Relaxed structures from a DFT study of interstitial H near the interface of HfO2 on In-terminated InAs(001)

They can include metastable forms and reference structures, such as a clean host or a free molecule. Learned potentials proposed many of the starting structures, and made any amorphous part.

A periodic cell (As40H3Hf42In48O95, charge +1), relaxed in r2SCAN:
228
Lattice="12.2171 0 0 0 12.2171 0 -0.5656 0.4822 28.2393" pbc="T T T"
O 0.895 0.741 0.042
In 5.902 3.27 0.223
In 12.055 2.763 0.254
In 8.623 6.884 0.405
In 9.293 11.905 0.458
In 2.861 0.1 0.757
In 2.767 6.525 0.757
As 10.67 7.962 1.607
As 1.218 4.634 1.712
As 7.384 4.902 1.708
As 10.377 1.622 1.846
As 7.357 10.787 1.784
As 4.569 1.677 1.928
As 4.535 8.032 1.863
As 1.302 10.682 2.042
In 11.912 6.228 3.205
In 9.031 9.288 3.245
In 2.901 3.244 3.253
In 8.865 3.299 3.271
In 5.982 0.112 3.435
In 12.003 0.14 3.37
In 5.908 6.34 3.364
In 2.906 9.274 3.514
As 1.363 1.713 4.807
As 10.453 4.735 4.824
As 4.354 4.787 4.839
As 1.278 7.675 4.834
As 7.461 1.726 4.888
As 7.499 7.826 4.851
As 10.449 10.842 4.867
As 4.432 10.853 4.971
In 12.041 3.222 6.33
In 12.018 9.287 6.329
In 2.847 0.192 6.382
In 8.97 0.168 6.405
In 5.879 3.245 6.359
In 2.815 6.243 6.412
In 8.96 6.267 6.377
In 5.979 9.314 6.431
As 4.347 1.735 7.912
As 10.541 1.684 7.882
As 7.398 4.774 7.897
As 4.39 7.781 7.892
As 10.498 7.786 7.898
As 1.357 10.8 7.862
As 1.278 4.753 7.951
As 7.486 10.845 7.974
In 8.997 3.253 9.329
In 5.87 0.167 9.385
In 2.888 9.303 9.43
In -0.185 12.303 9.37
In 2.828 3.248 9.459
In 5.878 6.285 9.457
In 12.006 6.325 9.485
In 9.005 9.266 9.485
As 7.459 1.722 10.799
As 1.274 1.661 10.899
As 10.408 4.809 10.948
As 4.303 4.83 11.008
As 1.345 7.843 11.033
As 7.415 7.775 11.027
As 10.657 10.702 10.978
As 4.429 10.811 10.956
In 8.975 12.286 12.16
In 11.928 3.207 12.35
In 6.007 3.322 12.305
In 2.833 12.351 12.357
In 2.786 6.337 12.635
In 8.93 6.287 12.599
In 5.941 9.326 12.583
In -0.007 9.348 12.754
As 4.493 1.691 13.643
As 10.22 1.72 13.724
As 7.685 10.851 13.904
As 1.218 4.602 14.009
As 7.349 4.7 14.13
As 10.571 7.682 14.172
As 4.282 7.961 14.175
As 1.518 11.072 14.233
In 5.965 12.386 15.123
In 3.085 3.186 15.198
In 11.843 0.473 15.27
In 8.509 2.718 15.499
In 11.472 5.517 15.493
In 5.593 6.104 15.472
In 9.367 9.578 15.57
In 3.217 9.733 15.934
O 3.905 4.925 16.046
O 11.069 10.848 16.044
O 10.032 4.138 16.167
O 5.15 10.821 16.216
O 6.695 1.716 16.44
O 2.774 1.755 16.617
O -0.107 2.035 16.772
H 8.484 9.245 17.019
O 9.456 1.663 17.168
H -0.198 7.864 17.297
O 1.52 9.26 17.308
O 11.144 8.205 17.546
O 5.588 6.368 17.633
O 11.778 5.368 17.685
O 8.39 6.527 17.679
Hf 10.726 3.188 17.817
O 4.099 9.081 17.802
Hf -0.22 10.322 17.762
Hf 1.504 1.774 18.028
Hf 3.843 5.322 18.046
Hf 5.662 10.382 18.171
Hf 5.833 1.846 18.266
O 4.708 3.405 18.302
O 0.801 11.996 18.27
O 2.276 3.927 18.539
O 7.54 11.39 18.491
O 4.911 12.313 18.481
Hf 10.154 6.572 18.575
O 10.136 10.847 18.61
O 2.261 6.563 18.67
Hf 9.072 0.492 18.793
Hf 7.008 6.817 19.01
O 6.894 8.895 18.976
Hf 2.558 8.704 19.086
O 0.11 3.1 19.205
O 9.768 4.606 19.18
O 7.56 2.019 19.252
Hf 0.76 5.167 19.447
O 10.023 2.136 19.631
O 2.626 1.337 19.677
O 0.448 9.647 19.675
Hf 8.618 9.961 19.716
O 2.88 10.635 19.734
O 9.037 7.801 19.836
O 4.36 5.172 20.025
O 11.736 6.854 19.982
O 7.24 5.068 20.056
Hf 3.502 3.26 20.231
O 4.325 7.944 20.167
O 5.324 10.481 20.232
Hf 8.443 3.486 20.34
O 5.07 1.926 20.414
Hf 1.225 11.507 20.478
Hf 4.238 12.163 20.451
O 11.733 12.531 20.55
O 9.005 11.856 20.711
O 2.144 4.923 20.978
Hf 11.536 2.385 21.105
O 1.826 7.881 21.091
O 10.214 9.546 21.239
Hf -0.082 8.421 21.253
O -0.293 4.548 21.381
Hf 3.455 6.54 21.409
O 6.868 7.316 21.425
Hf 5.606 8.93 21.489
O 7.663 9.779 21.68
O 1.221 2.528 21.831
O 2.658 12.188 21.835
O 5.796 12.369 21.9
O 9.72 3.245 21.981
O 6.979 3.3 22.019
O 8.875 5.872 22.021
Hf 8.869 7.974 22.014
Hf 10.555 11.521 22.084
O 0.4 10.469 22.172
O 3.733 2.94 22.266
Hf 6.9 5.322 22.33
O 4.995 5.631 22.497
Hf 5.505 1.978 22.605
O 10.849 7.459 22.643
O 11.18 1.171 22.697
Hf 10.555 5.111 22.804
O 4.217 8.08 22.76
Hf 1.412 4.484 22.876
Hf 2.316 1.48 23.24
O 5.579 10.12 23.224
Hf 7.139 11.43 23.177
O 2.726 5.902 23.302
O 9.02 12.281 23.375
O 0.081 5.653 23.821
Hf 9.835 1.956 23.982
O 8.59 8.077 23.962
O 10.828 10.642 24.04
O 4.09 1.081 24.086
O 6.693 1.073 24.091
O 11.096 3.523 24.114
O 1.008 0.438 24.342
O 1.882 3.187 24.314
O 6.856 5.362 24.331
Hf 4.524 6.158 24.421
Hf 0.713 10.604 24.389
Hf 4.257 9.272 24.553
O 9.824 5.752 24.664
O 0.374 8.597 24.692
O 2.737 10.598 24.71
Hf 10.586 7.84 24.804
O 8.38 3.039 24.87
O 5.756 7.829 25.05
O 7.757 10.555 24.962
O 3.187 7.664 25.244
O 4.136 4.548 25.403
O 10.634 0.96 25.522
Hf 11.583 4.821 25.709
Hf 7.466 8.599 25.723
Hf 9.613 11.216 25.674
Hf 8.259 4.884 25.885
Hf 7.007 1.84 25.953
O 9.701 9.143 26.039
O 5.049 10.446 26.045
Hf 3.915 12.266 26
Hf 1.349 7.382 26.097
O 1.371 5.351 26.176
O 11.525 6.83 26.246
Hf 0.344 1.018 26.298
Hf 2.542 3.683 26.291
O 0.205 11.12 26.322
O 2.426 1.46 26.468
O 8.223 0.503 26.643
O 0.261 3.134 26.564
O 8.096 6.774 26.597
O 5.283 1.272 26.689
O 10.023 4.354 26.948
O 6.911 3.657 26.963
H 2.897 6.73 27.398
O 1.017 8.461 27.737
O 6.923 8.909 27.657
O 10.082 11.184 27.678
O 3.495 11.5 27.846
O 3.385 4.087 27.98
In -0.407 10.015 28.186
In 5.174 10.112 28.215

A periodic cell (As40H3Hf42In48O95, charge -1), relaxed in r2SCAN:
228
Lattice="12.2171 0 0 0 12.2171 0 -0.5656 0.4822 28.2393" pbc="T T T"
O 0.839 0.751 0.043
In 12.01 2.765 0.237
In 5.896 3.279 0.219
In 8.62 6.894 0.404
In 9.282 11.912 0.445
In 2.857 0.15 0.682
In 2.759 6.523 0.751
As 10.671 7.969 1.605
As 1.207 4.629 1.706
As 7.385 4.905 1.712
As 7.354 10.784 1.783
As 10.361 1.62 1.858
As 4.568 1.679 1.924
As 4.531 8.025 1.865
As 1.325 10.715 2.012
In 2.897 3.242 3.246
In 11.913 6.229 3.202
In 9.03 9.289 3.245
In 8.857 3.297 3.279
In 5.976 0.107 3.431
In 12.01 0.135 3.358
In 5.906 6.339 3.367
In 2.899 9.285 3.495
As 1.365 1.706 4.808
As 10.458 4.73 4.824
As 4.356 4.777 4.838
As 1.287 7.675 4.828
As 7.458 1.716 4.892
As 7.502 7.82 4.855
As 10.458 10.838 4.866
As 4.434 10.842 4.972
In 12.047 3.215 6.338
In 12.028 9.282 6.332
In 2.852 0.182 6.388
In 8.977 0.16 6.411
In 5.883 3.239 6.369
In 2.819 6.235 6.413
In 8.966 6.258 6.384
In 5.981 9.307 6.442
As 4.353 1.727 7.913
As 10.551 1.672 7.887
As 7.415 4.757 7.904
As 4.401 7.757 7.897
As 10.518 7.768 7.895
As 1.368 10.787 7.87
As 1.29 4.74 7.958
As 7.497 10.833 7.979
In 5.88 0.164 9.395
In 9.013 3.236 9.354
In 2.892 9.271 9.444
In -0.169 12.296 9.389
In 2.838 3.231 9.48
In 5.897 6.267 9.476
In 12.016 6.308 9.505
In 9.033 9.251 9.489
As 7.472 1.706 10.814
As 1.291 1.644 10.922
As 4.441 10.788 10.935
As 4.321 4.808 11.019
As 10.435 4.783 10.971
As 7.459 7.75 11.019
As 10.67 10.695 10.98
As 1.347 7.82 11.056
In 8.967 12.25 12.196
In 6.015 3.294 12.344
In 11.953 3.19 12.408
In 2.831 12.288 12.374
In 8.937 6.245 12.631
In 6.013 9.349 12.561
In 2.8 6.305 12.661
In 0 9.35 12.784
As 4.536 1.59 13.628
As 10.244 1.68 13.741
As 7.783 10.757 13.939
As 1.289 4.547 14.054
As 7.346 4.696 14.147
As 4.349 7.957 14.099
As 10.608 7.631 14.182
As 1.539 11.02 14.268
In 6.049 12.309 15.112
In 3.144 3.048 15.222
In 11.849 0.426 15.321
In 8.541 2.726 15.507
In 11.572 5.529 15.544
In 5.541 6.095 15.487
In 9.468 9.37 15.789
O 4.091 4.679 16.029
In 3.267 9.564 15.957
O 10.1 4.135 16.14
O 11.083 10.803 16.061
O 5.201 10.766 16.206
O 6.712 1.686 16.415
O 2.729 1.635 16.619
O -0.124 2.012 16.787
H 3.26 6.913 16.754
H 8.183 9.345 16.938
O 9.452 1.694 17.188
O 1.558 9.277 17.322
O 5.666 6.303 17.623
O 10.885 8.369 17.569
O 11.8 5.383 17.716
O 8.449 6.56 17.659
Hf 10.734 3.225 17.841
Hf -0.256 10.136 17.762
Hf 3.764 5.444 17.933
O 4.123 9.147 17.868
Hf 1.468 1.688 18.044
Hf 5.694 10.403 18.174
Hf 5.852 1.841 18.253
O 4.72 3.381 18.308
O 0.775 11.957 18.327
O 2.275 3.999 18.478
Hf 10.24 6.73 18.522
O 7.542 11.421 18.535
O 4.899 12.315 18.47
O 10.117 10.895 18.64
Hf 9.092 0.508 18.807
O 2.208 6.592 18.982
Hf 7.06 6.808 18.974
O 6.894 8.896 19.018
Hf 2.565 8.708 19.09
O 7.574 2.056 19.243
O 0.13 3.071 19.228
O 9.759 4.609 19.159
Hf 0.759 5.17 19.49
O 10.03 2.14 19.646
O 2.628 1.381 19.69
O 0.453 9.613 19.702
Hf 8.622 9.975 19.74
O 2.87 10.632 19.772
O 4.345 5.246 19.941
O 9.022 7.805 19.874
O 11.726 6.876 20.014
Hf 3.569 3.318 20.126
O 7.235 5.089 20.076
O 4.291 7.985 20.197
O 5.325 10.501 20.243
Hf 8.469 3.519 20.317
O 5.099 1.92 20.398
Hf 4.22 12.174 20.438
Hf 1.192 11.49 20.453
O 11.702 12.53 20.591
O 8.975 11.873 20.763
O 2.168 4.819 21
Hf 11.524 2.378 21.122
O 1.803 7.905 21.255
Hf -0.081 8.416 21.302
O 10.194 9.554 21.272
O -0.292 4.564 21.4
Hf 3.41 6.525 21.36
O 6.857 7.323 21.471
Hf 5.591 8.929 21.485
O 7.649 9.786 21.706
O 2.629 12.186 21.828
O 1.146 2.509 21.921
O 5.774 12.368 21.907
O 6.978 3.306 22.017
O 9.718 3.254 21.993
O 8.866 5.87 22.048
Hf 8.852 7.97 22.02
Hf 10.536 11.521 22.104
O 3.717 2.883 22.222
O 0.369 10.482 22.196
Hf 6.877 5.328 22.301
O 4.961 5.584 22.455
Hf 5.504 1.995 22.568
O 11.139 1.169 22.726
O 10.829 7.457 22.68
Hf 10.551 5.115 22.814
O 4.243 8.037 22.783
Hf 1.411 4.457 22.892
Hf 7.121 11.427 23.15
Hf 2.33 1.466 23.218
O 5.552 10.128 23.225
O 2.714 5.887 23.293
O 9.005 12.258 23.449
O 0.076 5.641 23.846
Hf 9.808 1.965 23.99
O 8.573 8.079 23.985
O 4.084 1.068 24.119
O 6.684 1.089 24.078
O 11.071 3.527 24.142
O 10.818 10.633 24.072
O 1.913 3.174 24.34
O 6.825 5.38 24.323
O 1.016 0.447 24.362
Hf 4.511 6.161 24.378
Hf 0.707 10.612 24.382
Hf 4.243 9.261 24.544
O 9.808 5.758 24.683
O 0.356 8.609 24.709
O 2.726 10.59 24.711
Hf 10.562 7.852 24.819
O 8.353 3.056 24.875
O 7.716 10.553 24.966
O 5.732 7.829 25.073
O 3.16 7.661 25.236
O 4.117 4.577 25.416
O 10.615 0.971 25.537
Hf 11.567 4.831 25.721
Hf 7.442 8.606 25.72
Hf 9.571 11.222 25.651
Hf 6.974 1.844 25.937
Hf 8.227 4.898 25.864
O 5.033 10.442 26.046
Hf 3.903 12.26 25.989
Hf 1.335 7.391 26.096
O 9.671 9.155 26.056
O 1.357 5.361 26.201
Hf 0.32 1.025 26.289
Hf 2.531 3.699 26.296
O 11.507 6.84 26.26
O 0.224 11.133 26.336
O 2.418 1.45 26.545
O 8.196 0.519 26.643
O 0.256 3.145 26.567
O 8.075 6.777 26.608
O 5.268 1.262 26.703
O 6.881 3.666 26.954
O 10.004 4.352 26.962
H 2.901 6.746 27.398
O 1.009 8.467 27.745
O 6.912 8.915 27.67
O 10.069 11.199 27.666
O 3.494 11.484 27.855
O 3.378 4.096 27.995
In -0.411 10.039 28.169
In 5.16 10.112 28.21

A periodic cell (As40H3Hf42In48O95, charge -1), relaxed in r2SCAN:
228
Lattice="12.2171 0 0 0 12.2171 0 -0.5656 0.4822 28.2393" pbc="T T T"
O 0.876 0.761 0.063
In 5.897 3.271 0.217
In 12.037 2.777 0.251
In 8.627 6.9 0.408
In 9.3 11.92 0.448
In 2.87 0.137 0.726
In 2.779 6.526 0.757
As 10.684 7.97 1.606
As 1.23 4.635 1.714
As 7.393 4.902 1.707
As 7.376 10.791 1.784
As 10.384 1.623 1.859
As 4.585 1.681 1.936
As 4.553 8.027 1.865
As 1.329 10.698 2.028
In 11.932 6.235 3.204
In 9.05 9.294 3.249
In 2.916 3.248 3.257
In 8.874 3.302 3.274
In 6.005 0.111 3.437
In 12.026 0.138 3.367
In 5.929 6.338 3.371
In 2.921 9.277 3.502
As 1.388 1.705 4.81
As 10.48 4.728 4.817
As 4.379 4.78 4.846
As 1.314 7.666 4.832
As 7.488 1.717 4.894
As 7.526 7.821 4.854
As 10.48 10.837 4.873
As 4.459 10.84 4.963
In 12.067 3.217 6.337
In 12.061 9.28 6.332
In 2.886 0.182 6.38
In 9.003 0.161 6.419
In 5.909 3.236 6.369
In 2.843 6.232 6.429
In 9 6.262 6.378
In 5.996 9.301 6.438
As 4.382 1.72 7.912
As 10.582 1.674 7.89
As 7.441 4.764 7.888
As 4.42 7.762 7.908
As 10.564 7.756 7.89
As 1.415 10.781 7.857
As 1.315 4.726 7.965
As 7.511 10.828 7.968
In 9.038 3.252 9.341
In -0.108 12.3 9.368
In 5.9 12.367 9.399
In 2.862 3.212 9.486
In -0.155 6.306 9.521
In 5.921 6.257 9.469
In 9.059 9.245 9.454
In 2.917 9.276 9.468
As 7.497 1.712 10.79
As 1.345 1.61 10.945
As 10.709 10.689 10.914
As 4.343 4.799 11.007
As 10.465 4.777 10.969
As 7.502 7.741 10.988
As 4.477 10.786 10.967
As 1.393 7.811 11.08
In 9.062 12.292 12.121
In 6.001 3.252 12.324
In -0.22 3.18 12.389
In 2.871 12.26 12.449
In 6.117 9.368 12.546
In 8.961 6.246 12.622
In 2.911 6.347 12.695
In -0.031 9.336 12.75
As 4.548 1.607 13.712
As 10.284 1.696 13.736
As 7.877 10.82 13.856
As 1.304 4.584 14.001
As 7.367 4.65 14.117
As 4.522 7.963 14.106
As 10.584 7.644 14.183
As 1.495 10.952 14.262
In 6.182 12.347 15.105
In 3.133 3.15 15.232
In 11.852 0.402 15.316
H 1.668 7.462 15.438
In 8.574 2.738 15.503
In 11.623 5.578 15.536
In 5.654 6.075 15.502
In 9.412 9.421 15.735
In 2.654 8.928 15.806
O 10.125 4.155 16.13
O 3.95 4.907 16.056
O 11.036 10.832 16.092
O 5.686 10.772 16.261
O 6.718 1.736 16.45
O 2.709 1.724 16.617
O -0.158 2.004 16.79
H 8.184 9.367 16.933
O 9.411 1.712 17.221
O 1.375 9.23 17.483
O 10.8 8.403 17.598
O 11.788 5.418 17.709
O 5.6 6.352 17.651
O 8.406 6.546 17.666
O 3.959 9.068 17.679
Hf 10.699 3.235 17.835
Hf 11.839 10.182 17.829
Hf 1.437 1.717 18.029
Hf 3.85 5.303 18.063
Hf 5.551 10.315 18.107
Hf 5.816 1.798 18.254
O 4.678 3.357 18.296
O 0.744 11.981 18.326
O 2.258 3.935 18.547
Hf 10.208 6.754 18.515
O 4.838 12.282 18.468
O 7.467 11.447 18.646
O 2.284 6.549 18.723
O 10.047 10.937 18.689
Hf 9.011 0.533 18.849
Hf 7.052 6.833 19.006
O 6.851 8.9 18.984
Hf 2.518 8.714 19.112
O 0.088 3.109 19.218
O 9.733 4.612 19.155
O 7.515 2.075 19.277
Hf 0.748 5.191 19.449
O 2.557 1.314 19.703
O 10 2.146 19.678
O 0.393 9.692 19.767
Hf 8.533 10.008 19.752
O 2.871 10.611 19.766
O 8.979 7.811 19.872
O 4.35 5.131 20.038
O 11.73 6.903 19.994
O 7.214 5.103 20.093
Hf 3.462 3.233 20.221
O 4.317 7.938 20.172
Hf 8.449 3.534 20.331
O 5.311 10.476 20.29
O 5.031 1.904 20.415
Hf 1.208 11.554 20.426
Hf 4.234 12.136 20.453
O 11.695 12.541 20.608
O 8.946 11.894 20.832
O 2.129 4.916 20.993
Hf 11.507 2.399 21.124
O 1.812 7.878 21.127
Hf -0.085 8.448 21.305
O 10.187 9.559 21.288
O -0.308 4.569 21.401
Hf 3.441 6.529 21.397
O 6.856 7.328 21.48
Hf 5.581 8.931 21.505
O 7.638 9.78 21.716
O 2.651 12.194 21.846
O 1.195 2.539 21.854
O 5.806 12.381 21.902
O 6.95 3.316 22.035
O 9.705 3.268 22.011
O 8.864 5.876 22.049
Hf 8.856 7.979 22.018
Hf 10.549 11.53 22.113
O 0.393 10.496 22.221
O 3.712 2.937 22.269
Hf 6.883 5.336 22.33
O 4.976 5.643 22.508
Hf 5.494 1.99 22.591
O 11.16 1.193 22.734
O 10.833 7.462 22.675
Hf 10.546 5.124 22.82
O 4.191 8.091 22.778
Hf 1.4 4.487 22.888
Hf 7.15 11.437 23.134
Hf 2.312 1.478 23.229
O 5.571 10.144 23.246
O 2.713 5.907 23.311
O 9.03 12.271 23.493
O 0.077 5.664 23.846
Hf 9.832 1.973 24.013
O 8.582 8.082 23.985
O 4.076 1.089 24.109
O 6.685 1.095 24.082
O 11.092 3.541 24.143
O 10.832 10.637 24.082
O 1.886 3.191 24.331
O 6.843 5.377 24.348
O 1.01 0.456 24.367
Hf 4.504 6.175 24.423
Hf 0.72 10.618 24.382
Hf 4.253 9.285 24.556
O 9.816 5.765 24.691
O 0.371 8.612 24.706
O 2.74 10.616 24.726
Hf 10.571 7.859 24.818
O 8.37 3.059 24.888
O 7.729 10.556 24.962
O 5.74 7.839 25.064
O 3.173 7.68 25.256
O 4.122 4.571 25.424
O 10.632 0.982 25.56
Hf 9.579 11.229 25.65
Hf 11.575 4.839 25.727
Hf 7.455 8.614 25.719
Hf 6.987 1.85 25.94
Hf 8.238 4.903 25.882
Hf 3.908 12.273 25.998
Hf 1.34 7.398 26.105
O 9.678 9.159 26.056
O 5.045 10.457 26.06
O 1.364 5.367 26.2
Hf 0.335 1.019 26.312
Hf 2.528 3.694 26.299
O 11.514 6.85 26.264
O 0.244 11.135 26.348
O 2.425 1.463 26.523
O 8.203 0.521 26.648
O 0.265 3.15 26.577
O 8.084 6.784 26.613
O 5.272 1.284 26.7
O 6.892 3.668 26.963
O 10.02 4.362 26.973
H 2.911 6.743 27.401
O 6.922 8.921 27.669
O 10.084 11.205 27.667
O 1.021 8.468 27.755
O 3.505 11.503 27.861
O 3.375 4.089 27.996
In -0.403 10.04 28.174
In 5.176 10.122 28.218

A periodic cell (As40H3Hf42In48O95, charge -1), relaxed in r2SCAN:
228
Lattice="12.2171 0 0 0 12.2171 0 -0.5656 0.4822 28.2393" pbc="T T T"
O 0.845 0.737 0.022
In 12.016 2.767 0.24
In 5.904 3.267 0.214
In 8.625 6.91 0.399
In 9.28 11.922 0.465
In 2.862 0.149 0.67
In 2.765 6.537 0.763
As 10.677 7.971 1.611
As 1.212 4.635 1.708
As 7.384 4.912 1.704
As 7.353 10.785 1.791
As 10.375 1.624 1.872
As 4.563 1.681 1.924
As 4.544 8.04 1.865
As 1.334 10.715 2.009
In 11.915 6.229 3.209
In 2.893 3.247 3.253
In 8.855 3.306 3.278
In 9.034 9.29 3.252
In 5.971 0.11 3.435
In 12.02 0.129 3.368
In 5.908 6.34 3.369
In 2.904 9.29 3.501
As 1.366 1.709 4.82
As 10.453 4.735 4.83
As 4.353 4.782 4.846
As 1.284 7.682 4.834
As 7.454 1.722 4.892
As 7.502 7.823 4.862
As 10.458 10.839 4.875
As 4.433 10.848 4.981
In 12.027 3.208 6.344
In 12.021 9.278 6.349
In 2.859 0.192 6.404
In 8.97 0.164 6.413
In 5.871 3.234 6.377
In 2.814 6.242 6.421
In 8.966 6.264 6.395
In 5.98 9.31 6.448
As 4.365 1.717 7.949
As 10.525 1.677 7.906
As 7.402 4.759 7.902
As 4.392 7.772 7.905
As 10.507 7.771 7.922
As 1.359 10.803 7.872
As 1.278 4.733 7.951
As 7.495 10.837 7.987
In 8.966 3.229 9.374
In 2.889 9.301 9.446
In -0.183 12.3 9.398
In 5.902 12.37 9.443
In 2.811 3.223 9.482
In 5.891 6.271 9.471
In 12.005 6.284 9.513
In 9.022 9.268 9.516
As 1.265 1.649 10.94
As 7.47 1.701 10.895
As 4.305 4.81 10.997
As 10.404 4.762 10.978
As 1.342 7.827 11.022
As 7.423 7.767 11.03
As 10.666 10.71 11.003
As 4.433 10.795 10.979
In 9.02 12.277 12.287
In 5.905 3.249 12.364
In 11.901 3.166 12.436
In 2.817 12.311 12.4
In 2.82 6.349 12.619
In 8.926 6.266 12.611
In 5.997 9.348 12.62
In -0.011 9.315 12.771
As 4.403 1.65 13.764
As 10.319 1.653 13.909
As 1.243 4.648 13.958
As 7.774 10.765 13.963
As 7.283 4.703 14.088
As 10.602 7.619 14.15
As 4.329 7.922 14.175
As 1.543 10.957 14.234
In 6.04 12.339 15.073
In 2.872 3.1 15.283
In -0.243 0.362 15.472
In 8.482 2.843 15.478
In 5.517 6.015 15.512
In 11.609 5.567 15.558
In 9.503 9.306 15.811
In 3.295 9.683 15.954
O 11.167 10.665 15.998
O 10.113 4.21 16.063
O 3.837 4.818 16.072
O 1.828 1.544 16.233
O 5.193 10.802 16.19
O 6.579 1.697 16.375
H 0.192 3.215 16.907
H 8.147 9.285 16.865
O 9.037 2.111 17.321
O 1.648 9.13 17.31
O 10.878 8.296 17.52
O 11.312 1.209 17.554
O 11.77 5.491 17.726
O 5.586 6.267 17.66
O 8.395 6.557 17.686
Hf -0.188 10.014 17.715
Hf 10.674 3.325 17.806
O 4.215 9.108 17.838
Hf 1.085 1.675 18.04
Hf 3.864 5.165 18.105
Hf 5.804 10.417 18.128
O 4.614 3.225 18.218
Hf 5.921 1.807 18.26
O 0.894 11.766 18.253
O 7.685 11.464 18.414
O 4.952 12.294 18.482
O 2.218 3.896 18.554
Hf 10.196 6.724 18.56
O 10.225 10.813 18.566
Hf 9.401 0.548 18.667
O 2.346 6.515 18.73
Hf 7.026 6.844 19.002
O 6.975 8.923 18.959
Hf 2.664 8.646 19.083
O 9.756 4.645 19.186
O 0.051 3.157 19.281
O 7.495 2.035 19.425
Hf 0.754 5.204 19.427
O 2.455 1.231 19.538
O 10.006 2.177 19.729
O 0.512 9.582 19.671
Hf 8.689 10.048 19.69
O 9.04 7.835 19.889
O 2.965 10.52 19.857
O 11.759 6.89 20.02
O 4.324 4.965 20.074
O 7.236 5.133 20.108
O 4.45 7.843 20.159
O 5.436 10.471 20.206
Hf 3.271 3.122 20.286
Hf 8.441 3.503 20.342
Hf 1.269 11.523 20.318
Hf 4.281 12.098 20.437
O 11.782 0.372 20.518
O 4.911 1.894 20.461
O 9.118 11.897 20.61
O 2.1 4.966 20.996
Hf 11.532 2.439 21.118
O 1.899 7.866 21.114
O 10.274 9.581 21.244
Hf -0.001 8.44 21.282
Hf 3.493 6.482 21.384
O -0.29 4.551 21.454
O 6.918 7.369 21.503
Hf 5.644 8.935 21.497
O 1.338 2.573 21.71
O 7.717 9.845 21.707
O 2.68 12.251 21.777
O 5.825 12.373 21.885
O 6.956 3.331 22.046
O 9.704 3.27 22.043
Hf 8.914 8.033 22.009
Hf 10.609 11.559 22.031
O 8.903 5.918 22.064
O 0.435 10.501 22.162
O 3.721 2.995 22.342
Hf 6.939 5.354 22.332
O 5.038 5.678 22.507
Hf 5.487 2.005 22.563
O 11.267 1.204 22.718
O 10.88 7.494 22.677
O 4.222 8.111 22.75
Hf 10.567 5.144 22.834
Hf 1.43 4.508 22.895
Hf 2.323 1.48 23.198
O 5.606 10.136 23.232
Hf 7.166 11.453 23.155
O 2.764 5.899 23.308
O 9.036 12.338 23.275
Hf 9.829 1.988 23.925
O 0.104 5.681 23.858
O 8.623 8.103 23.989
O 10.834 10.683 24.025
O 4.071 1.063 24.081
O 6.696 1.105 24.077
O 11.101 3.549 24.147
O 1.838 3.165 24.321
Hf 0.712 10.619 24.34
O 1.057 0.442 24.367
O 6.868 5.375 24.361
Hf 4.552 6.164 24.426
Hf 4.264 9.275 24.527
O 9.838 5.773 24.706
O 0.395 8.618 24.701
O 2.738 10.587 24.712
Hf 10.604 7.855 24.817
O 8.409 3.054 24.899
O 5.776 7.85 25.05
O 7.807 10.593 24.958
O 3.211 7.662 25.252
O 4.143 4.548 25.404
O 10.626 0.985 25.498
Hf 11.599 4.838 25.729
Hf 7.487 8.634 25.701
Hf 9.657 11.24 25.688
Hf 7.013 1.848 25.935
Hf 8.259 4.903 25.888
O 5.065 10.467 26.027
Hf 3.917 12.267 25.971
Hf 1.368 7.398 26.096
O 9.743 9.17 26.062
O 1.396 5.363 26.186
Hf 0.325 1.037 26.268
Hf 2.547 3.686 26.283
O 11.55 6.849 26.268
O 0.153 11.138 26.299
O 2.429 1.456 26.531
O 0.277 3.152 26.581
O 8.101 6.798 26.604
O 8.227 0.521 26.655
O 5.282 1.28 26.672
O 6.908 3.665 26.965
O 10.042 4.368 26.987
H 2.913 6.742 27.413
O 1.037 8.482 27.741
O 6.938 8.939 27.652
O 10.078 11.204 27.707
O 3.505 11.491 27.834
O 3.384 4.083 27.981
In -0.401 10.034 28.165
In 5.179 10.125 28.192
